Computed values

1. the reaction Ru(Me-amd)2* + O* → Ru(CH3NC(CH3)NCH2)(Me-amd)* + OH* on Ru(0001), Me-amd: N,N'-dimethylacetamidinate: harmonic transition-state theory on r²SCAN+rVV10//rev-vdW-DF2 (remark: the same calculation in rev-vdW-DF2 missed its lab check on barriers) log10 of the site-normalized forward rate constant in s⁻¹ at unit coverages, 200 °C -2.3, log10 of the site-normalized forward rate constant in s⁻¹ at unit coverages, 300 °C 0.4, log10 of the site-normalized forward rate constant in s⁻¹ at unit coverages, 400 °C 2.2, lg(k_rev/s⁻¹) at 300 °C, site-normalised, unit coverages 2.6